DFT results

fluorite-type AuAl2, with the lattice vectors of AuGa2 | PBEsol | mean NN distance 2.634 Å | average distance from the Al site to its 4 nearest neighbors 2.634 Å
half-Heusler LiCdN in F-43m | PBEsol | lowest optical phonon frequency at Γ (imaginary shown as negative) 299.2 cm-1
NbZr2TiN4 (niobium zirconium titanium nitride) in P4/mmm | PET-OMat-S (machine-learned potential) | E_f -1.55 eV atom⁻¹
Al2PSb in P-4m2 | PBEsol | directional harmonic mean hole mass ⟨1/m_h*⟩⁻¹ 0.234 m_0 | Hill shear modulus 35.98 GPa | Young's modulus E in the Hill approximation 91.65 GPa | elastic tensor component C11 123.6 GPa | elastic tensor component C12 28.74 GPa
GaBAsSb in R3m, +2.4% (0001) biaxial strain | MACE-MPA-0 (machine-learned potential) | ΔE vs. the undeformed cell 10.67 meV/atom | half-trace of the in-plane stress tensor (compression negative) 3.255 GPa
AlC2 in P6/mmm, on the lattice of AlB2 | AM05 | near-Fermi-level density of states (DOS, window half-width ≈ 0.2 eV) 0.424 states/eV per atom | mean Fermi velocity ⟨v_F⟩ 8.613 10⁵ m/s | direction-averaged ω_p 11.92 eV | unscreened plasma energy in the basal plane 13.24 eV | Drude plasma frequency for light polarized along c 8.715 eV | (ρλ)_avg over directions 3.818 10⁻¹⁶ Ω m²
intermetallic TiAgCuAl in P4mm | MACE-MPA-0 (machine-learned potential) | lowest optical phonon frequency at Γ (imaginary shown as negative) 108.4 cm-1
Sb2GaP2As in I-4m2 | PBE+D3(BJ) | V/N 26.0 Å³/atom